First-principles data

Calculations on PtGe₃P₂ (P1, triclinic) with r2SCAN yield a pressure derivative of the band gap of 16.8 meV/GPa, a theoretical derivative of the band gap with respect to ln V of -1.91 eV, a theoretical volume deformation potential of the minimum direct band gap of -3.26 eV and a B of 114 GPa. Calculations on the 193Ir Mössbauer parameters of V₃MnIr₆ (P2₁/m, monoclinic) with r2SCAN yield a site-averaged isomer shift δ_IS (rel. to Ir metal) of 0.92 mm/s.